Simulation summary

Formula	Symmetry	Functional	Solar absorptance of a flat surface [%]	Localised surface plasmon Q factor (−ε1/ε2) for 633 nm light	Reflectivity at 633 nm [%]	Light transmittance τv of a layer of thickness 10 nm under daylight illumination [%]	Reflectivity difference ΔR between polarisations at λ = 633 nm [points]	Imaginary part of the interband dielectric function averaged over 800–2500 nm
SrRu2Sb2	I4/mmm, #139	r²SCAN	53	0.00	46	30	9	16.0